{"compound": "TiGaAl2Sb2As2", "space_group": "P-4m2", "system": "2 + 2 superlattice", "method": "PET-OMat-S (machine-learned potential)", "c44 [GPa]": 19.73, "maximum phonon frequency at Γ (simulation cell) [1/cm]": 322.0}
{"compound": "MoWAl₂N₄", "space_group": "P3m1", "system": "1 + 1 superlattice", "method": "PBEsol", "volume [Å3/atom]": 11.1}
{"compound": "B₄AsPSb₂", "space_group": "R3m", "system": "1 + 1 superlattice", "method": "LDA", "volume [Å3/atom]": 15.0}
{"compound": "Ga3AlN2SbP", "space_group": "Pm", "system": "2 + 2 superlattice", "method": "PBEsol", "volumetric mass density [g/cm3]": 5.051, "average nearest-neighbour interatomic distance [Å]": 2.067, "a-axis lattice constant [Å]": 6.238, "lattice parameter b [Å]": 3.262, "cell length c [Å]": 13.76, "cell angle beta (conventional cell) [deg]": 101.8}